r2SCAN meta-GGA gives the (101) surface of MnPdZn (P4/mmm) a surface energy of 1.57 J/m².
r2SCAN meta-GGA gives the (100) surface of TaFe7C (Cmmm) a surface energy of 2.22 J/m².
r2SCAN meta-GGA gives the (001) surface of Bi3RhZrIr3O14 (C2) a surface energy of 1.10 J/m².
r2SCAN meta-GGA predicts that Pd$_3$Ni$_2$(001) (#139) has a surface energy of 1.67 J/m².
r2SCAN meta-GGA gives ZnCr$_2$(21-31) (#164) a surface energy of 1.70 J/m².
DFT (PBEsol) gives Ti$_3$BO(021) (#62) a surface energy of 2.54 J/m².
r2SCAN+D4 predicts that elemental sulfur(11-20) (#148) has a surface energy of 0.12 J/m².
r2SCAN meta-GGA predicts that MgK$_4$P$_2$(0001) (#166) has a surface energy of 0.20 J/m².